{"formula": "RbKOsCl6", "sg": "P312, no. 149", "xc": "r2SCAN+rVV10", "⟨q_Bader⟩(Rb) [e]": 0.89, "⟨q_Bader⟩(K) [e]": 0.86, "⟨q_Bader⟩(Os) [e]": 1.56, "⟨q_Bader⟩(Cl) [e]": -0.55}